Simulation summary

Crystal & Space group & Case & Functional & Remark & Result \\
\hline
Ga$_{2}$TeS$_{4}$ & I4/m & vacancy on the S sublattice (V$_{S}$), in the growth that favours it most & r²SCAN+rVV10 with HSE06 band edges & - & formation energy with Fermi level in mid gap 1.66 eV \\
Ca3SiO & Pnma & neutral Ca vacancy, site 4c at -0.0 0.25 0.04, Ca-rich & DFT-r2SCAN & - & unrelaxed formation energy 2.91 eV; change of net moment 0.0 μB \\
c-TiS$_{2}$ & - & neutral vacancy on the Ti sublattice (V$_{Ti}$), Ti-rich & DFT-r2SCAN & - & formation energy 6.2 eV \\
Mn$_{3}$As & Cmcm & (001) slab, Mn$_{3}$As termination above Mn$_{3}$As & DFT-r2SCAN & - & moment within spheres of topmost atoms (Mn) 4.08 μB \\
hexagonal elpasolite Cs$_{2}$NaAlF$_{6}$ & R$\bar{3}$m & (10$\bar{1}$1) slab, 2.5 F (out of 3 F) termination above Cs, from the bulk band edges & DFT-HSE06 & - & ionization potential 8.8 eV \\
KPr(SO$_{4}$)$_{2}$ & P$\bar{1}$ & (011) slab, K termination above O, from the bulk band edges & DFT-r2SCAN & 4f levels left out & ionization potential 6.4 eV \\
BaTaS3 & P63/mmc & (21-30) surface, ending in half a plane of S over S (out of BaS), Ba (out of BaS), half a plane of S and 2 Ta & DFT-r2SCAN & - & outer atoms move out from slab middle (S) -0.05 Å \\
LaYSe$_{3}$ & Pnma & (101) slab, La (out of LaSe$_{2}$) termination above 2 Se (out of LaSe$_{2}$) and Se & r²SCAN+rVV10 & - & calculated gap at face 0.86 eV \\
Sr$_{3}$Cu$_{2}$O$_{5}$ & Immm & (112) slab, SrO termination above Cu, from the bulk band edges & DFT-r2SCAN & - & electron affinity 2.5 eV \\
CsCl-type PrCd & - & (111) slab, a half layer of Cd termination above Pr & DFT-r2SCAN & - & work function 3.0 eV \\
Ta$_{14}$AuS$_{2}$ & R$\bar{3}$ & (10$\bar{1}$1) slab, Ta termination above Ta and S & DFT-r2SCAN & - & work function 4.2 eV \\
ZnBe$_{2}$Se$_{3}$ & Cc & substitutional Li impurity at the Zn site (Li$_{Zn}$), in the growth that favours it most & r²SCAN with HSE06 band edges & - & formation energy with Fermi level in mid gap -0.35 eV \\